{"formula": "trigonal LaHgO₆I", "sg": "P312, No. 149", "xc": "r2SCAN meta-GGA", "E_form [eV atom⁻¹]": -1.34}
{"formula": "tetragonal NbIr₂Cu", "sg": "I4/mmm, No. 139", "xc": "r2SCAN meta-GGA", "E_form [eV atom⁻¹]": -0.43}
{"formula": "rhombohedral ordered In₀.₈Ga₀.₂N", "sg": "R3̄m, No. 166", "xc": "HSE06 hybrid DFT", "E_form [eV atom⁻¹]": 0.25}
{"formula": "hexagonal YIrAl", "sg": "P6̄2m, No. 189", "xc": "TM", "E_form [eV atom⁻¹]": -0.82}
{"formula": "cubic Li₃SO₄F", "sg": "P4̄3m, No. 215", "xc": "r2SCAN meta-GGA", "E_form [eV atom⁻¹]": -2.19}
{"formula": "orthorhombic ordered Ga₁.₅Al₀.₅NP", "sg": "Cmm2, No. 35", "xc": "PET-OMAD-S (machine-learned potential)", "E_form [eV atom⁻¹]": -0.41}
{"formula": "tetragonal LaBiO₂Te", "sg": "I4mm, No. 107", "xc": "DFT-LDA", "E_form [eV atom⁻¹]": -2.14}
{"formula": "hexagonal Ta₄VN₅", "sg": "P6̄m2, No. 187", "xc": "HSE06 hybrid DFT", "E_form [eV atom⁻¹]": -1.26}
{"formula": "Lu2ScF9", "sg": "R-3", "xc": "PET-MAD-S 1.6 (machine-learned potential)", "E_form [eV atom⁻¹]": -4.31}
{"formula": "rhombohedral CaLa₂Cu", "sg": "R3̄m, No. 166", "xc": "optB88-vdW", "remark": "doubtful: it includes the strain energy of another functional's geometry", "E_form [eV atom⁻¹]": 0.04}
{"formula": "tetragonal AuBiOSe", "sg": "P4/nmm, No. 129", "xc": "MACE-MPA-0+D3(BJ) (machine-learned potential)", "E_form [eV atom⁻¹]": -0.67}
{"formula": "orthorhombic NiCuAl", "sg": "Imm2, No. 44", "xc": "PET-OMat-S (machine-learned potential)", "E_form [eV atom⁻¹]": -0.35}
{"formula": "trigonal ordered Ga₁.₅Al₁.₅NAs₂", "sg": "P3m1, No. 156", "xc": "revTPSS", "remark": "doubtful: it includes the strain energy of another functional's geometry", "E_form [eV atom⁻¹]": -0.19}
{"formula": "tetragonal Be₂GePbP₄", "sg": "I4̄, No. 82", "xc": "GGA-PBEsol", "E_form [eV atom⁻¹]": -0.13}
{"formula": "tetragonal HfCu₅Al₄", "sg": "P4/mmm, No. 123", "xc": "DFT-LDA", "remark": "doubtful: it includes the strain energy of another functional's geometry", "E_form [eV atom⁻¹]": -0.18}
{"formula": "LuScGe2O7", "sg": "C2", "xc": "GGA-PBEsol", "E_form [eV atom⁻¹]": -2.62}
{"formula": "hexagonal LuNiAs", "sg": "P6₃/mmc, No. 194", "xc": "GGA-PBEsol", "E_form [eV atom⁻¹]": -1.02}
{"formula": "orthorhombic SrYAgSe₃", "sg": "Cmcm, No. 63", "xc": "GGA-PBEsol", "E_form [eV atom⁻¹]": -1.53}
{"formula": "orthorhombic In₄NP₂As", "sg": "Amm2, No. 38", "xc": "PET-OMAD-S (machine-learned potential)", "E_form [eV atom⁻¹]": -0.03}
{"formula": "tetragonal BaAg₂Si₂", "sg": "I4/mmm, No. 139", "xc": "r²SCAN-L", "E_form [eV atom⁻¹]": -0.24}
{"formula": "tetragonal Cr₄Ir₃Rh", "sg": "I4/mmm, No. 139", "xc": "HSE06 hybrid DFT", "E_form [eV atom⁻¹]": 0.43}
{"formula": "tetragonal BaIn₂AgZn", "sg": "I4mm, No. 107", "xc": "optB88-vdW", "E_form [eV atom⁻¹]": -0.35}
{"formula": "Ca2LaNbO6", "sg": "R3", "xc": "GAM", "remark": "doubtful: it includes the strain energy of another functional's geometry", "E_form [eV atom⁻¹]": -2.68}
{"formula": "Ti3NbSi2", "sg": "Cmmm", "xc": "r2SCAN meta-GGA", "E_form [eV atom⁻¹]": -0.57}
{"formula": "Cu2InAlSe3S", "sg": "P1", "xc": "SevenNet-0 (machine-learned potential)", "E_form [eV atom⁻¹]": -0.56}
{"formula": "trigonal Ta₃MoN₂", "sg": "P3m1, No. 156", "xc": "HSE06 hybrid DFT", "remark": "doubtful: it includes the strain energy of another functional's geometry", "E_form [eV atom⁻¹]": -0.68}
{"formula": "ZnGaAlSe3Te", "sg": "P1", "xc": "SCAN", "remark": "doubtful: it includes the strain energy of another functional's geometry", "E_form [eV atom⁻¹]": -0.72}
{"formula": "orthorhombic Ga₅Sb₃Se₃", "sg": "Pmm2, No. 25", "xc": "r²SCAN+SOC", "E_form [eV atom⁻¹]": -0.41}
{"formula": "orthorhombic ordered ZnS₀.₅Se₀.₂₅Te₀.₂₅", "sg": "Amm2, No. 38", "xc": "SevenNet-0+D3(BJ) (machine-learned potential)", "E_form [eV atom⁻¹]": -0.66}
{"formula": "tetragonal IrCo₂GeSi₂", "sg": "P4mm, No. 99", "xc": "PET-OMat-S (machine-learned potential)", "E_form [eV atom⁻¹]": -0.29}
{"formula": "monoclinic AuBO₂", "sg": "Cc, No. 9", "xc": "r2SCAN meta-GGA", "E_form [eV atom⁻¹]": -1.48}
{"formula": "rhombohedral PbMnF₆", "sg": "R3̄m, No. 166", "xc": "N12", "E_form [eV atom⁻¹]": -2.42}